DFT results

Q: What does rev-vdW-DF2 give for the band of the Mo-O stretch of O bonded to Mo (the lower in wavenumber of 2 such; one mode per cell) at the reacting site after the step O-H* + MoOCl4 → O-MoOCl3* + HCl on hydroxylated monoclinic HfO2(-111), with 2.3 terminal OH and 2.3 bridging OH per nm² (1.3 nm² cell) (remark: such values missed their lab check in r2SCAN+rVV10; other bonds also changed, which the equation doesn't show; the product may have lower forms)?
A: The ν̃_harm is 902 cm⁻¹.